Q: What does r2SCAN give for Cu4RuSc5 (space group P4/mmm)?
A: The field gradient Vzz (Ru) is 5.11 ×10²¹ V/m², the field gradient's asymmetry (Ru) is 0.00, the quadrupole coupling size (Ru) is 56.8 MHz and the highest NQR line (Ru) is 17.0 MHz.

Task: estimate the r2SCAN result for GeNiTa (space group P4/nmm).
Answer: field gradient Vzz (Ta) -10.7 ×10²¹ V/m², field gradient's asymmetry (Ta) 0.00, quadrupole coupling size (Ta) 823 MHz, highest NQR line (Ta) 176 MHz, field gradient Vzz (Ni) 0.56 ×10²¹ V/m² and field gradient's asymmetry (Ni) 0.00